* Ga2AlNP2 (P3m1, No. 156): TM V/N 17.1 Å3/atom